DFT results

Within r2SCAN+rVV10, the Cd₅S₄Se(011̄20) surface in #160 (Cd5S4Se termination above Cd5S4Se, from the bulk band edges) is found to have an ionization potential of 5.98 eV.
Within DFT-r2SCAN, the (010) surface of Tm2Mo3Si4 in P21/c (ending in TmMo over Si) is found to have an outer atoms move out from slab middle (Mo) of -0.24 Å and an outer atoms move out from slab middle (Tm) of 0.01 Å.
Within DFT-r2SCAN, a random solid solution of Ta₀.₇₅Ho₀.₂₅B₂ in #191 is found to have a volume of 9.6 Å³ per atom.
Within DD-RSH-CAM, nitrogen on the sulfur site (N_{S}) in Au₂BaS₄Sn in #20 (site 8c at 0.22 0.32 0.01) (remark: further charges may be stable) is found to have a transition level above valence band (0/-1) of 0.58 eV and a transition level below conduction band (0/-1) of 1.24 eV.
Within DFT-r2SCAN, the Mo₃NPd₂(111) surface in #213 (Mo₃N termination above Pd) is found to have a work function of 4.16 eV.
Within r2SCAN with HSE06 band edges, C on O's site in Y2Mo3O12 in P-421m (site 4e at 0.37 0.87 0.69) (remark: further charges may be stable) is found to have a transition level above valence band (+3/+2) of 2.09 eV, a transition level below conduction band (+3/+2) of 2.93 eV, a transition level above valence band (+2/+1) of 2.74 eV, a transition level below conduction band (+2/+1) of 2.28 eV, a transition level above valence band (+1/-1) of 3.36 eV and a transition level below conduction band (+1/-1) of 1.66 eV.
Nitrogen on the oxygen site (N_{O}) in magnesium orthosilicate in #164 (site 2d at 1/3 2/3 0.73) was studied in r2SCAN with HSE06 band edges, where its unpaired electrons (charge +1) equals 2, its unpaired electrons (charge 0) equals 1 and its unpaired electrons (charge -1) equals 0.00.
the CdHg₃S₄(101) surface in #121 (a half layer of Hg termination above S, Hg, S and Cd) was studied in r2SCAN+rVV10, where its outer atoms move out from slab middle (Hg) equals -1.06 Å.
Chlorine on the oxygen site (Cl_{O}) in La₂O₄ in #12 (site 4i at 0.43 0 0.57, in equilibrium with the phases into which the crystal would decompose) was studied in r2SCAN with HSE06 band edges, where its formation energy with Fermi level at valence band top (charge +1) equals 0.41 eV, its formation energy with Fermi level at valence band top (charge 0) equals 2.14 eV and its formation energy with Fermi level at valence band top (charge -1) equals 3.90 eV.
Within DFT-HSE06, the AsErTe(001) surface in #62 (Er termination above Te, from the bulk band edges) (remark: 4f levels left out) is found to have an electron affinity of 4.07 eV.
Within r2SCAN+rVV10 with HSE06 band edges, a missing arsenic atom (v_{As}) in As₃GeSi₂ in #12 (site 4i at 0.34 0 0.95) (remark: further charges may be stable) is found to have a unpaired electrons (charge 0) of 1, a unpaired electrons (charge -1) of 0.00 and a unpaired electrons (charge -2) of 1.
the dibarium trisilicate(102) surface in #4 (2 Ba termination above 2 O and 2 O) was studied in DFT-r2SCAN, where its outer atoms move out from slab middle (Ba) equals -0.44 Å.
Within DFT-r2SCAN, the Ba₃Bi₄O₁₂(310) surface in #229 (a half layer of O termination above O) is found to have a work function of 4.67 eV.
S on F's site in AcSF in P4/nmm was studied in r2SCAN with HSE06 band edges (remark: further charges may be stable), where its transition level above valence band (+3/+1) equals 0.27 eV, its transition level below conduction band (+3/+1) equals 2.64 eV, its transition level above valence band (+1/-1) equals 1.23 eV and its transition level below conduction band (+1/-1) equals 1.69 eV.
Interstitial Be in CdBeS2 in Pna21 was studied in DD-RSH-CAM, where its transition level above valence band (-1/-2) equals 3.99 eV and its transition level below conduction band (-1/-2) equals 0.16 eV.
Within r2SCAN+rVV10, the InIrSe₃(0001) surface in #148 (3 Se termination above Ir and, on the other side, In termination above 3 Se) is found to have a mean surface energy of 0.50 J/m² and a mean tensile surface stress averaged over directions of 0.5 N/m.
the 2H-copper aluminum oxide(101̄0) surface (CuO₂ termination above 2 Al, from the bulk band edges) was studied in DFT-HSE06, where its ionization potential equals 6.00 eV.
Within DFT-HSE06, the (010) surface of Sr2RhSbO6 in P21/c (ending in 2 O over Sr, from the bulk band edges) is found to have an ionization potential of 6.15 eV.
A nitrogen self-interstitial (Nᵢ) in GaIn₃N₄ in #8 (in equilibrium with the phases into which the crystal would decompose) was studied in r2SCAN with HSE06 band edges (remark: further charges may be stable), where its formation energy with Fermi level in mid gap equals 1.83 eV.
Within DFT-r2SCAN, the Au₂Ba₈PtRh(001) surface in #10 (a half layer of Ba termination above 2 Ba and RhPt and, on the other side, a half layer of Ba termination above 2 Au) is found to have a mean surface energy of 0.49 J/m² and a mean tensile surface stress averaged over directions of 0.2 N/m.
Sm on Sc's site in Sc3Ga5O12 in Ia-3d (in the growth that favours it most) was studied in r2SCAN with HSE06 band edges, where its formation energy with Fermi level in mid gap equals -0.01 eV.
Within r2SCAN with HSE06 band edges, a missing sulfur atom (v_{S}) in stannite copper zinc silicon sulfide (in the growth that favours it most) is found to have a formation energy with Fermi level at valence band top (charge +2) of 1.43 eV, a formation energy with Fermi level at valence band top (charge +1) of 2.35 eV, a formation energy with Fermi level at valence band top (charge 0) of 2.22 eV, a formation energy with Fermi level at valence band top (charge -2) of 6.06 eV, a formation energy with Fermi level at valence band top (charge -3) of 8.88 eV and a formation energy with Fermi level at valence band top (charge -4) of 11.78 eV.
The (10-10) surface of Co2Ga3 in P-3m1 (ending in half a plane of Ga over CoGa) was studied in DFT-r2SCAN, where its surface energy equals 1.43 J/m².
O on As's site next to a vacancy of Ga in zinc-blende GaAs in F-43m was studied in DFT-HSE06, where its net spin moment (charge 0) equals 2 μB, its net spin moment (charge -1) equals 1 μB and its net spin moment (charge -2) equals 0 μB.